Task: estimate the DFT (PBEsol) result for TiZnAl2 [P4/mmm, tetragonal].
Answer: phonon-limited resistivity at 300 K along the best direction 5.87 μΩ cm, ratio of the highest to the lowest resistivity by direction 1.24, phonon-limited resistivity at 77 K by Ziman's formula 0.55 μΩ cm, rise of the phonon-limited resistivity with temperature at 300 K 0.408 % per K, Drude lifetime of the electrons at 300 K 28.6 fs and plasma energy in PBEsol 5.04 eV

Task: estimate the hybrid DFT (HSE06) result for WSCl4 [I4, tetragonal].
Answer: calculated least direct gap 3.04 eV

Task: estimate the DFT (r2SCAN) result for chalcopyrite BeGeP2.
Answer: electronic permittivity by r2SCAN 9.57

Q: What does DFT (PBEsol) give for CaHg3 [Pm-3m, cubic]?
A: The mean linear thermal expansion at 300 K in the full quasi-harmonic approximation by PBEsol is 48.5 10⁻⁶/K, the share of the other modes' expansion at 300 K that stiffening modes cancel, by PBEsol is 0.0 % and the adiabatic warming under pressure at 300 K by PBEsol is 16.5 K/GPa.

Task: estimate the phonons alone in PBEsol, at 300 K result for Li2BeSi [P63/mmc, hexagonal].
Answer: mean free path of electrons at 300 K 23.0 nm

Task: estimate the DFT (r2SCAN) result for Tl2SiS3 [P-1, triclinic].
Answer: electron effective mass 0.56 electron masses

Task: estimate the r2SCAN+D4 result for W3MoSe4S4 [P-6m2, hexagonal].
Answer: hole mass in the lightest direction 0.71 mₑ, hole mass in the heaviest direction 2.38 mₑ, holes' distance to the next band at their edge 0.22 eV and mean hole mass within the layers 0.71 mₑ

Q: What does r2SCAN+rVV10 give for Pb6(Te2O6)(TeO3)2Br4 [C2/m, monoclinic]?
A: The magnetic moment is 0.0 μB per atom.